Simulation summary

## diamond cubic Si, Te-vacancy complex, q = -1, S = 1/2, approximate Cs symmetry
r2SCAN on HSE06 geometries results
net spin on all the Si atoms: 0.99 electrons
net spin on all the Te atoms: 0.01 electrons